First-principles data

formula	system	theory	remark	initial-state contribution to the mean oxygen 1s binding-energy shift from the same atoms in the absence of the defect [eV]
low-density non-crystalline InGaZnO4 (mass density 4.75 g/cm³)	11 O atoms (those within 4 Å of the defect) at an O vacancy (charge +2; the missing O was bonded to 1 In and 2 Ga; nearest metals Ga at 1.9 Å, Ga at 2.0 Å, In at 2.4 Å, Ga at 3.3 Å and Ga at 3.5 Å)	r²SCAN	not checked against measurements; a learned potential made the glass; without the cell's charged background, about 0.2 eV higher per unit of positive charge	0.50